HSE03 predicts that Sc8AlInN10 (space group P2/m) (remark: doubtful: it includes the strain energy of another functional's geometry) has a ΔE_mix vs. R-3m Sc4InN5 and R-3m Sc4AlN5 of 12.35 meV atom⁻¹.